Computed values

PET-OMat-S (machine-learned potential) predicts that PbHgSeTe [P3m1] has a formation energy per atom of -0.23 eV atom⁻¹.
HSE06 predicts that Hf3Pb [Pm-3m] has a formation energy per atom of -0.04 eV atom⁻¹.
MACE-MPA-0 (machine-learned potential) gives BeMgSe3Zn [P3m1] a formation energy per atom of -0.86 eV atom⁻¹.
PBEsol gives Hg2SSe [I-42d] (remark: doubtful: two programs disagree under PBEsol) a formation energy per atom of -0.19 eV atom⁻¹.
PBEsol predicts that BSiSbN4 [R3] has a formation energy per atom of -0.40 eV atom⁻¹.
vdW-DF2 predicts that C8La3Y [Immm] (remark: doubtful: it includes the strain energy of another functional's geometry) has a formation energy per atom of -0.52 eV atom⁻¹.
r2SCAN gives Ti2Nb2CN3 [Imm2] a formation energy per atom of -1.40 eV atom⁻¹.
PBEsol gives CuP2Si [I-42d] a formation energy per atom of -0.14 eV atom⁻¹.